Relaxed structures from a DFT study of SiH3SiH2SiH2 adsorbed on Si-terminated tetragonal WSi2(112) precovered with 9.6 CO per nm²

They can include metastable forms and reference structures, such as a clean host or a free molecule. Learned potentials proposed many of the starting structures, and made any amorphous part.

A slab (C12H7O12Si63W24), relaxed in rev-vdW-DF2 with the first 48 atoms held:
118
Lattice="12.8777 0 0 -3.2607 9.6582 0 0 0 27.5" pbc="T T F"
Si 3.079 3.092 6
Si 9.518 3.092 6
Si -0.154 6.311 6
Si 6.285 6.311 6
Si 3.051 9.531 6
Si 9.49 9.531 6
Si 5.51 2.3 6.67
Si 11.949 2.3 6.67
Si 2.276 5.519 6.67
Si 8.715 5.519 6.67
Si -0.957 8.739 6.67
Si 5.482 8.739 6.67
W 1.479 1.485 7.322
W 7.918 1.485 7.322
W 4.685 4.705 7.322
W 11.124 4.705 7.322
W 1.451 7.924 7.322
W 7.89 7.924 7.322
Si 3.887 0.671 7.973
Si 10.326 0.671 7.973
Si 0.654 3.89 7.973
Si 7.093 3.89 7.973
Si 3.86 7.109 7.973
Si 10.299 7.109 7.973
Si 3.085 3.098 8.643
Si 9.524 3.098 8.643
Si -0.148 6.317 8.643
Si 6.29 6.317 8.643
Si 3.057 9.537 8.643
Si 9.496 9.537 8.643
W 5.493 2.283 9.294
W 11.932 2.283 9.294
W 2.26 5.503 9.294
W 8.699 5.503 9.294
W -0.973 8.722 9.294
W 5.465 8.722 9.294
Si 1.462 1.468 9.946
Si 7.901 1.468 9.946
Si 4.668 4.688 9.946
Si 11.107 4.688 9.946
Si 1.435 7.907 9.946
Si 7.874 7.907 9.946
Si 3.893 0.676 10.616
Si 10.332 0.676 10.616
Si 0.66 3.896 10.616
Si 7.099 3.896 10.616
Si 3.866 7.115 10.616
Si 10.304 7.115 10.616
W 3.073 3.093 11.282
W 9.537 3.064 11.284
W -0.183 6.302 11.302
W 6.284 6.34 11.312
W 9.514 9.541 11.288
W 3.046 9.513 11.37
Si 5.493 2.277 11.931
Si 8.701 5.388 11.943
Si 2.226 5.504 11.915
Si -0.997 8.755 11.87
Si 5.397 8.752 11.886
Si 11.893 2.254 11.968
Si 8.073 7.91 12.422
Si 7.993 1.495 12.489
Si 4.783 4.713 12.586
Si 11.119 4.691 12.646
Si 1.513 1.563 12.68
Si 1.404 7.922 12.665
W 10.367 0.545 13.282
W 3.876 0.687 13.325
W 7.115 3.825 13.254
W 0.584 3.926 13.324
W 10.315 7.078 13.328
W 3.798 7.082 13.369
Si -0.037 6.335 13.842
Si 6.255 7.683 13.856
Si 2.934 9.598 13.97
Si 2.894 4.539 14.208
Si 9.232 2.715 14.338
Si 8.1 6.05 14.298
Si 9.507 9.362 14.292
Si 4.863 2.87 14.353
Si 12.149 2.053 14.484
Si -0.859 8.638 14.455
O 7.231 0.759 15.011
C 3.076 1.317 15.047
C 7.583 2.167 15.049
C 10.468 6.278 15.148
C 2.794 7.428 15.056
C 9.919 0.18 15.195
C 0.566 4.088 15.337
Si 5.109 5.92 15.292
C 6.689 4.861 15.363
C 10.817 2.839 15.727
O 7.86 5.608 15.9
O 2.599 1.69 16.055
Si 6.402 3.154 16.102
C 3.538 4.865 16.052
O 2.247 7.516 16.098
O 10.638 5.897 16.239
C 9.553 9.344 16.192
O 9.735 0.018 16.339
C -0.636 8.329 16.264
O 0.534 4.212 16.492
O 10.668 3.02 16.887
C 5.327 6.956 16.865
O 3.27 4.535 17.168
O 9.552 9.447 17.342
O -0.571 8.251 17.411
H 4.944 0.214 17.522
O 5.262 7.336 17.941
Si 6.297 2.861 18.444
Si 5.047 0.912 18.843
H 2.191 2.343 18.821
H 7.715 2.759 18.913
H 5.674 4.087 19.033
Si 2.941 1.44 19.737
H 5.802 0.01 19.767
H 2.15 0.198 19.982
H 3.168 2.134 21.04

A slab (C12H7O12Si63W24), relaxed in rev-vdW-DF2 with the first 48 atoms held:
118
Lattice="12.8777 0 0 -3.2607 9.6582 0 0 0 27.5" pbc="T T F"
Si 3.079 3.092 6
Si 9.518 3.092 6
Si -0.154 6.311 6
Si 6.285 6.311 6
Si 3.051 9.531 6
Si 9.49 9.531 6
Si 5.51 2.3 6.67
Si 11.949 2.3 6.67
Si 2.276 5.519 6.67
Si 8.715 5.519 6.67
Si -0.957 8.739 6.67
Si 5.482 8.739 6.67
W 1.479 1.485 7.322
W 7.918 1.485 7.322
W 4.685 4.705 7.322
W 11.124 4.705 7.322
W 1.451 7.924 7.322
W 7.89 7.924 7.322
Si 3.887 0.671 7.973
Si 10.326 0.671 7.973
Si 0.654 3.89 7.973
Si 7.093 3.89 7.973
Si 3.86 7.109 7.973
Si 10.299 7.109 7.973
Si 3.085 3.098 8.643
Si 9.524 3.098 8.643
Si -0.148 6.317 8.643
Si 6.29 6.317 8.643
Si 3.057 9.537 8.643
Si 9.496 9.537 8.643
W 5.493 2.283 9.294
W 11.932 2.283 9.294
W 2.26 5.503 9.294
W 8.699 5.503 9.294
W -0.973 8.722 9.294
W 5.465 8.722 9.294
Si 1.462 1.468 9.946
Si 7.901 1.468 9.946
Si 4.668 4.688 9.946
Si 11.107 4.688 9.946
Si 1.435 7.907 9.946
Si 7.874 7.907 9.946
Si 3.893 0.676 10.616
Si 10.332 0.676 10.616
Si 0.66 3.896 10.616
Si 7.099 3.896 10.616
Si 3.866 7.115 10.616
Si 10.304 7.115 10.616
W 6.279 6.327 11.233
W 3.063 3.089 11.26
W 9.527 3.073 11.334
W -0.163 6.311 11.335
W 3.051 9.494 11.323
W 9.507 9.54 11.329
Si 5.513 2.259 11.891
Si 2.25 5.485 11.929
Si 8.694 5.459 11.924
Si -0.986 8.771 11.857
Si 11.945 2.271 11.951
Si 5.43 8.713 11.951
Si 4.758 4.773 12.543
Si 7.91 7.953 12.522
Si 1.489 7.905 12.637
Si 1.55 1.537 12.744
Si 7.92 1.47 12.715
Si 11.09 4.698 12.693
W 7.092 3.875 13.184
W 3.923 0.654 13.266
W 10.377 0.711 13.314
W 0.627 3.899 13.329
W 10.317 7.136 13.311
W 3.843 7.114 13.396
Si 6.317 0.035 13.915
Si -0.179 6.161 13.889
Si 9.526 9.457 13.903
Si 9.341 3.138 13.958
Si 4.789 2.924 14.189
Si 7.99 6.109 14.215
Si 2.916 4.648 14.285
Si 6.181 8.023 14.319
Si -0.491 8.394 14.367
Si 11.973 2.328 14.614
C 3.328 1.228 15.086
C 2.853 7.425 15.09
C 6.689 4.875 15.217
C 10.016 0.719 15.301
C 0.797 3.853 15.344
C 10.173 6.909 15.307
Si 5.121 5.93 15.406
C 10.692 3.461 15.487
C 0.043 0.96 15.565
C 6.863 1.014 15.666
Si 6.447 3.039 15.792
O 7.87 5.555 15.8
C 3.647 4.881 16.128
O 2.272 7.54 16.104
O 2.979 1.551 16.158
C 5.886 7.48 16.309
C -0.419 8.355 16.276
O 9.921 0.798 16.46
O 0.8 3.892 16.509
O 10.527 4.021 16.522
O 10.142 6.854 16.466
O 7.207 0.353 16.593
O 0.351 0.602 16.661
O 3.375 4.521 17.238
O 6.13 7.898 17.385
O -0.3 8.342 17.408
Si 6.66 3.21 18.148
H 4.996 0.519 18.333
H 8.096 2.922 18.458
H 6.362 4.641 18.462
H 2.129 2.467 18.855
Si 5.216 1.692 19.236
Si 3.15 2.577 19.932
H 5.975 1.192 20.426
H 3.307 3.999 20.352
H 2.707 1.774 21.111

A slab (C12H7O12Si63W24), relaxed in rev-vdW-DF2 with the first 48 atoms held:
118
Lattice="12.8777 0 0 -3.2607 9.6582 0 0 0 27.5" pbc="T T F"
Si 3.079 3.092 6
Si 9.518 3.092 6
Si -0.154 6.311 6
Si 6.285 6.311 6
Si 3.051 9.531 6
Si 9.49 9.531 6
Si 5.51 2.3 6.67
Si 11.949 2.3 6.67
Si 2.276 5.519 6.67
Si 8.715 5.519 6.67
Si -0.957 8.739 6.67
Si 5.482 8.739 6.67
W 1.479 1.485 7.322
W 7.918 1.485 7.322
W 4.685 4.705 7.322
W 11.124 4.705 7.322
W 1.451 7.924 7.322
W 7.89 7.924 7.322
Si 3.887 0.671 7.973
Si 10.326 0.671 7.973
Si 0.654 3.89 7.973
Si 7.093 3.89 7.973
Si 3.86 7.109 7.973
Si 10.299 7.109 7.973
Si 3.085 3.098 8.643
Si 9.524 3.098 8.643
Si -0.148 6.317 8.643
Si 6.29 6.317 8.643
Si 3.057 9.537 8.643
Si 9.496 9.537 8.643
W 5.493 2.283 9.294
W 11.932 2.283 9.294
W 2.26 5.503 9.294
W 8.699 5.503 9.294
W -0.973 8.722 9.294
W 5.465 8.722 9.294
Si 1.462 1.468 9.946
Si 7.901 1.468 9.946
Si 4.668 4.688 9.946
Si 11.107 4.688 9.946
Si 1.435 7.907 9.946
Si 7.874 7.907 9.946
Si 3.893 0.676 10.616
Si 10.332 0.676 10.616
Si 0.66 3.896 10.616
Si 7.099 3.896 10.616
Si 3.866 7.115 10.616
Si 10.304 7.115 10.616
W 3.073 3.092 11.282
W 9.537 3.064 11.284
W -0.183 6.302 11.302
W 6.284 6.34 11.312
W 9.514 9.541 11.288
W 3.046 9.513 11.37
Si 5.493 2.277 11.931
Si 8.701 5.388 11.943
Si 2.226 5.504 11.915
Si -0.997 8.755 11.87
Si 5.398 8.753 11.885
Si 11.893 2.254 11.968
Si 8.073 7.91 12.422
Si 7.993 1.495 12.489
Si 4.784 4.713 12.585
Si 11.119 4.691 12.646
Si 1.513 1.562 12.68
Si 1.404 7.922 12.664
W 10.367 0.545 13.282
W 3.876 0.686 13.325
W 7.115 3.825 13.254
W 0.584 3.926 13.324
W 10.316 7.077 13.328
W 3.798 7.082 13.369
Si -0.037 6.335 13.842
Si 6.255 7.682 13.856
Si 2.934 9.598 13.97
Si 2.894 4.539 14.208
Si 9.231 2.715 14.338
Si 8.1 6.049 14.299
Si 9.507 9.363 14.291
Si 4.863 2.869 14.354
Si 12.149 2.053 14.484
Si -0.857 8.636 14.455
O 7.231 0.759 15.01
C 3.077 1.316 15.048
C 7.583 2.167 15.048
C 10.468 6.278 15.148
C 2.794 7.428 15.056
C 9.918 0.179 15.195
C 0.567 4.086 15.337
Si 5.109 5.919 15.292
C 6.689 4.86 15.363
C 10.817 2.839 15.727
O 7.86 5.608 15.901
O 2.6 1.689 16.056
Si 6.403 3.154 16.103
C 3.538 4.864 16.051
O 2.248 7.515 16.098
O 10.638 5.897 16.239
C 9.553 9.348 16.192
O 9.733 0.016 16.339
C -0.636 8.329 16.264
O 0.535 4.209 16.493
O 10.668 3.018 16.887
C 5.327 6.955 16.866
O 3.271 4.534 17.167
O 9.554 9.454 17.341
O -0.57 8.251 17.411
H 4.943 0.215 17.524
O 5.262 7.333 17.942
Si 6.298 2.861 18.445
Si 5.048 0.913 18.844
H 2.193 2.347 18.824
H 7.716 2.76 18.914
H 5.675 4.087 19.034
Si 2.942 1.441 19.739
H 5.803 0.01 19.767
H 2.15 0.2 19.981
H 3.17 2.133 21.043

A slab (C12H7O12Si63W24), relaxed in rev-vdW-DF2 with the first 48 atoms held:
118
Lattice="12.8777 0 0 -3.2607 9.6582 0 0 0 27.5" pbc="T T F"
Si 3.079 3.092 6
Si 9.518 3.092 6
Si -0.154 6.311 6
Si 6.285 6.311 6
Si 3.051 9.531 6
Si 9.49 9.531 6
Si 5.51 2.3 6.67
Si 11.949 2.3 6.67
Si 2.276 5.519 6.67
Si 8.715 5.519 6.67
Si -0.957 8.739 6.67
Si 5.482 8.739 6.67
W 1.479 1.485 7.322
W 7.918 1.485 7.322
W 4.685 4.705 7.322
W 11.124 4.705 7.322
W 1.451 7.924 7.322
W 7.89 7.924 7.322
Si 3.887 0.671 7.973
Si 10.326 0.671 7.973
Si 0.654 3.89 7.973
Si 7.093 3.89 7.973
Si 3.86 7.109 7.973
Si 10.299 7.109 7.973
Si 3.085 3.098 8.643
Si 9.524 3.098 8.643
Si -0.148 6.317 8.643
Si 6.29 6.317 8.643
Si 3.057 9.537 8.643
Si 9.496 9.537 8.643
W 5.493 2.283 9.294
W 11.932 2.283 9.294
W 2.26 5.503 9.294
W 8.699 5.503 9.294
W -0.973 8.722 9.294
W 5.465 8.722 9.294
Si 1.462 1.468 9.946
Si 7.901 1.468 9.946
Si 4.668 4.688 9.946
Si 11.107 4.688 9.946
Si 1.435 7.907 9.946
Si 7.874 7.907 9.946
Si 3.893 0.676 10.616
Si 10.332 0.676 10.616
Si 0.66 3.896 10.616
Si 7.099 3.896 10.616
Si 3.866 7.115 10.616
Si 10.304 7.115 10.616
W 3.073 3.092 11.282
W 9.537 3.064 11.284
W -0.183 6.302 11.302
W 6.284 6.34 11.312
W 9.514 9.541 11.288
W 3.046 9.513 11.37
Si 5.493 2.277 11.931
Si 8.701 5.388 11.943
Si 2.226 5.504 11.915
Si -0.997 8.755 11.87
Si 5.398 8.752 11.885
Si 11.893 2.254 11.968
Si 8.073 7.91 12.422
Si 7.993 1.495 12.489
Si 4.784 4.713 12.586
Si 11.119 4.691 12.646
Si 1.513 1.562 12.68
Si 1.404 7.922 12.664
W 10.367 0.545 13.282
W 3.876 0.687 13.325
W 7.115 3.825 13.254
W 0.584 3.926 13.324
W 10.316 7.078 13.328
W 3.798 7.082 13.369
Si -0.037 6.334 13.842
Si 6.255 7.683 13.856
Si 2.934 9.598 13.97
Si 2.895 4.538 14.208
Si 9.232 2.715 14.338
Si 8.1 6.05 14.298
Si 9.507 9.363 14.291
Si 4.863 2.869 14.353
Si 12.149 2.053 14.484
Si -0.855 8.634 14.455
O 7.231 0.759 15.011
C 3.076 1.316 15.047
C 7.583 2.167 15.049
C 10.468 6.279 15.148
C 2.793 7.427 15.056
C 9.919 0.18 15.195
C 0.567 4.086 15.337
Si 5.109 5.919 15.292
C 6.689 4.86 15.363
C 10.817 2.84 15.727
O 7.86 5.608 15.9
O 2.598 1.689 16.055
Si 6.403 3.154 16.102
C 3.538 4.864 16.051
O 2.246 7.514 16.097
O 10.638 5.899 16.239
C 9.551 9.343 16.192
O 9.734 0.018 16.339
C -0.636 8.332 16.265
O 0.535 4.21 16.492
O 10.668 3.022 16.887
C 5.325 6.957 16.864
O 3.271 4.533 17.167
O 9.549 9.444 17.341
O -0.571 8.256 17.412
H 4.948 0.212 17.528
O 5.258 7.34 17.938
Si 6.301 2.862 18.445
Si 5.051 0.913 18.847
H 2.194 2.341 18.824
H 7.719 2.76 18.912
H 5.679 4.088 19.034
Si 2.944 1.44 19.741
H 5.807 0.013 19.773
H 2.156 0.197 19.986
H 3.171 2.135 21.044

A slab (C12O12Si60W24), relaxed in rev-vdW-DF2 with the first 48 atoms held:
108
Lattice="12.8777 0 0 -3.2607 9.6582 0 0 0 27.5" pbc="T T F"
Si 3.079 3.092 6
Si 9.518 3.092 6
Si -0.154 6.311 6
Si 6.285 6.311 6
Si 3.051 9.531 6
Si 9.49 9.531 6
Si 5.51 2.3 6.67
Si 11.949 2.3 6.67
Si 2.276 5.519 6.67
Si 8.715 5.519 6.67
Si -0.957 8.739 6.67
Si 5.482 8.739 6.67
W 1.479 1.485 7.322
W 7.918 1.485 7.322
W 4.685 4.705 7.322
W 11.124 4.705 7.322
W 1.451 7.924 7.322
W 7.89 7.924 7.322
Si 3.887 0.671 7.973
Si 10.326 0.671 7.973
Si 0.654 3.89 7.973
Si 7.093 3.89 7.973
Si 3.86 7.109 7.973
Si 10.299 7.109 7.973
Si 3.085 3.098 8.643
Si 9.524 3.098 8.643
Si -0.148 6.317 8.643
Si 6.29 6.317 8.643
Si 3.057 9.537 8.643
Si 9.496 9.537 8.643
W 5.493 2.283 9.294
W 11.932 2.283 9.294
W 2.26 5.503 9.294
W 8.699 5.503 9.294
W -0.973 8.722 9.294
W 5.465 8.722 9.294
Si 1.462 1.468 9.946
Si 7.901 1.468 9.946
Si 4.668 4.688 9.946
Si 11.107 4.688 9.946
Si 1.435 7.907 9.946
Si 7.874 7.907 9.946
Si 3.893 0.676 10.616
Si 10.332 0.676 10.616
Si 0.66 3.896 10.616
Si 7.099 3.896 10.616
Si 3.866 7.115 10.616
Si 10.304 7.115 10.616
W 6.277 6.333 11.227
W 3.062 3.087 11.267
W 9.52 3.069 11.336
W -0.165 6.308 11.34
W 9.505 9.534 11.332
W 3.059 9.494 11.353
Si 5.526 2.249 11.871
Si 2.25 5.479 11.934
Si 8.692 5.464 11.923
Si -0.987 8.766 11.859
Si 11.945 2.267 11.953
Si 5.438 8.708 11.955
Si 4.753 4.811 12.519
Si 7.906 7.954 12.52
Si 1.487 7.894 12.646
Si 7.931 1.47 12.689
Si 11.092 4.696 12.696
Si 1.549 1.53 12.753
W 7.094 3.88 13.177
W 3.918 0.64 13.275
W 10.371 0.712 13.316
W 0.629 3.896 13.328
W 10.307 7.129 13.321
W 3.853 7.116 13.421
Si -0.176 6.158 13.897
Si 9.517 9.448 13.902
Si 6.306 0.02 13.955
Si 9.349 3.142 13.953
Si 4.673 2.963 14.077
Si 8.002 6.09 14.239
Si 2.887 4.712 14.322
Si 6.185 8.002 14.356
Si -0.514 8.389 14.374
Si 11.972 2.325 14.616
C 3.409 1.191 15.132
C 2.857 7.441 15.11
C 10.035 0.695 15.308
C 0.824 3.803 15.341
C 10.172 6.894 15.315
C 6.729 4.808 15.357
C 0.076 0.956 15.536
Si 6.464 2.951 15.477
C 10.688 3.45 15.493
Si 5.144 5.893 15.454
C 6.9 0.995 15.711
O 7.898 5.508 15.832
O 2.277 7.555 16.125
O 3.121 1.495 16.225
C 3.628 4.89 16.16
C 5.899 7.481 16.326
C -0.432 8.339 16.288
O 9.949 0.767 16.467
O 0.837 3.81 16.507
O 10.515 3.999 16.532
O 10.149 6.839 16.476
O 0.45 0.62 16.62
O 7.197 0.372 16.677
O 3.361 4.519 17.265
O 6.14 7.892 17.407
O -0.292 8.315 17.416
